With vdW-DF, we obtain for a Hg-on-Ga substitution (HgGa) in LiAg₂Ga [Fm-3m] (site fraction 1/8) a density of states within about 0.4 eV of the Fermi level of 0.264 states/eV per atom.